Calculated properties

Task: estimate the r²SCAN result for BaSnS3 (Pnma, #62).
Answer: V/N 25 Å³/atom